DFT results

r²SCAN+rVV10 run on Bi8Pd3Rh [R-3, no. 148], (10-11) face finished: γ_surf = 0.71 J/m²
r2SCAN meta-GGA run on Rb2Si2O5 [Ibam, no. 72] finished: weighted surface energy of the Wulff shape = 0.47 J/m², area fraction of the dominant facet family in the Wulff shape = 51 %, Wulff shape flatness = 1.01, elongation of the Wulff shape = 2.17, sphericity Ψ of the equilibrium particle shape = 0.84, ΔEf (5 nm particle) = -2.598 eV per atom
r²SCAN+U+rVV10 run on Cu2AlSi4O12H [P1, no. 1] (remark: the magnetic order is undecided) finished: net magnetization = 0.10 Bohr magnetons per atom
HSE06 hybrid DFT run on Tl3InO6 [R3] finished: E_f = -0.82 eV per atom